Simulation summary

Compound	Symmetry	Case	Functional	Remark	Result
SiSbCl	P3m1	-	DFT (LDA)	-	Fermi-surface average of vF 4.453 10⁵ m/s
TiTaAl2	P4/mmm	-	DFT-PBEsol	doubtful	Fermi-surface average of vF 3.831 10⁵ m/s
PdTeSe	P3m1	biaxial ε∥ = +3%, (0001) plane	DFT-PBE	doubtful	Fermi-surface average of vF 5.735 10⁵ m/s
NiAgAl2	R3m	-	DFT (LDA)	-	Fermi-surface average of vF 5.727 10⁵ m/s
Heusler FeCo2Ge	Fm-3m	-	DFT-PBE	-	Fermi-surface average of vF 2.737 10⁵ m/s; maximum site-projected spin moment 2.792 μ_B
Ta2MoLi	Fm-3m	using the Ta2MoZn cell parameters	DFT-PBE	doubtful	Fermi-surface average of vF 3.687 10⁵ m/s
AgCu2Sn	Fm-3m	biaxial ε∥ = +4.5%, (111) plane	PBE+D3(BJ)	doubtful	Fermi-surface average of vF 10.37 10⁵ m/s
EuSiN2	P3m1	-	r²SCAN+rVV10	-	Fermi-surface average of vF 1.179 10⁵ m/s; maximum site-projected spin moment 6.482 μ_B
PtCoOSe	R3m	+3% uniaxial strain along [11-20]	DFT-PBE	-	Fermi-surface average of vF 3.095 10⁵ m/s; E(ε) − E(0) 4.069 meV per atom; uniaxial normal stress (compression negative) 3.095 GPa
copper(I) gallium oxide	P3m1	at a pressure of 4 GPa	PBE+D3	-	Fermi-surface average of vF 1.097 10⁵ m/s; maximum site-projected spin moment 0.042 μ_B
In2AgSn	P-3m1	using the In2CuSn cell parameters	DFT-PBE	doubtful	Fermi-surface average of vF 9.009 10⁵ m/s
4H-metallic silver	P63/mmc	relaxed from P63/mmc	DFT-PBEsol	doubtful	Fermi-surface average of vF 13.54 10⁵ m/s